DFT results

Compound & Symmetry & Case & Method & Remark & Result & observed \\
\hline
LiPdGa2 & Fm-3m & - & DFT-r2SCAN & without LO-TO splitting & top optical phonon 354 cm-1 & - \\
AlBAs$_2$ & Pmm2 & - & rev-vdW-DF2 & - & mean electron mass 0.40 m_e & - \\
TaSbO5 & Amm2 & - & DFT-PBE & - & mean electron mass 0.47 m_e & - \\
ordered WS$_{0.5}$Se$_{1.5}$ & P-3m1 & - & PBE+D3(BJ) & - & volume 19.2 Å³/atom & - \\
KSb$_2$ & C2/m & - & HSE06@PBE & - & calculated band gap 0.68 eV & - \\
MnSnO4 & Cmmm & - & DFT (LDA) & - & volume 10.4 Å³/atom & - \\
W$_2$CoFeO$_8$ & P2 & biaxially strained by +3% in the (001) plane & MACE-MPA-0 (machine-learned potential) & - & energy relative to the unstrained cell 12.09 meV/atom; mean in-plane stress, positive in tension 5.105 GPa & - \\
IrRu$_3$O$_8$ & P2/m & [100]–[001] shear strain: +3% & GFN1-xTB (tight binding) & - & energy relative to the unstrained cell 3.064 meV/atom; shear stress 3.235 GPa & - \\
CoCl$_2$ & C2/m & - & rev-vdW-DF2 & not the ground state & mean distance from the Co site to its 6 nearest neighbours 2.414 Å & - \\
HfTiGe2Si2 & F222 & - & DFT-PBEsol & - & energy of formation -0.55 eV/atom & - \\
Pd$_3$Ti$_3$GeSi$_2$ & P-62m & (0001) in-plane biaxial strain of -3.6%, no out-of-plane cell relaxation & DFT-PBE & - & density of states within about 0.2 eV of the Fermi level 0.535 states/eV per atom; energy relative to the unstrained cell 49.75 meV/atom; mean in-plane stress, positive in tension -15.73 GPa & - \\
SnAl$_3$ & C2/m & - & DFT-PBE & doubtful: it includes the strain energy of another functional's geometry & energy of formation 0.16 eV/atom & - \\
ordered Cd$_{0.5}$Hg$_{0.5}$Se$_{0.25}$Te$_{0.75}$ & Pmm2 & - & SevenNet-0 (machine-learned potential) & - & bulk modulus 36 GPa & - \\
Nb$_2$YLaO$_8$ & P2 & biaxially strained by +1.5% in the (100) plane & DFT-PBEsol & - & mean electron mass 1.86 m_e & - \\
Ag$_6$AuPd & P4/mmm & under uniaxial strain of -3% in the [001] direction & DFT-PBEsol & - & density of states within about 0.2 eV of the Fermi level 0.239 states/eV per atom; energy relative to the unstrained cell 2.714 meV/atom; uniaxial stress, positive in tension -1.648 GPa & - \\
Ta$_2$O$_5$ & Pmm2 & - & DFT-PBE & - & lattice constant a 3.866 Å; lattice constant b 7.416 Å; lattice constant c 6.231 Å; density 8.215 g/cm³; mean distance to the nearest neighbour 1.949 Å; shortest distance from Ta to another atom 1.929 Å & Ta2O5 (phase not stated): density 7.8 g/cm³ \\
SnSi3O8 & C2/m & C2/m order & r2SCAN+D3(BJ) & doubtful: it includes the strain energy of another functional's geometry & energy of formation -2.63 eV/atom & - \\
ScInGa2N4 & Pm & +4.5% uniaxial strain along [100] & GW (G0W0@PBE) & - & calculated band gap 1.92 eV & - \\
Pd$_2$ThGe$_2$ & I4/mmm & - & SevenNet-0 (machine-learned potential) & - & bulk modulus 124 GPa & - \\
PbO & - & two-dimensional structure, -1.2% in-plane uniaxial strain perpendicular to the shortest lattice vector & DFT-r2SCAN & - & lattice constant a 4.737 Å; lattice constant b 5.586 Å; mean distance to the nearest neighbour 2.223 Å; height between the outermost atoms 2.721 Å; shortest distance from Pb to its first shell of neighbours 2.223 Å; longest distance from Pb to its first shell of neighbours 2.478 Å & - \\
Sr2SnNbO6 & P4/mmm & - & optB88-vdW & - & calculated band gap 0.00 eV & - \\
Sb2GaP2As & P3m1 & - & WC & - & volume 27.5 Å³/atom & - \\
Ag$_2$GeO$_2$ & C2/c & - & MACE-MPA-0 (machine-learned potential) & without LO-TO splitting & top optical phonon 456 cm-1 & - \\
MgNiTi2O6 & R3 & - & SevenNet-l3i5+D3(BJ) (machine-learned potential) & - & shear modulus (Hill average) 73.10 GPa; Young's modulus (Hill average) 192.1 GPa; elastic constant C11 300.6 GPa; elastic constant C12 154.8 GPa; elastic constant C13 106.1 GPa; elastic constant C33 239.2 GPa & - \\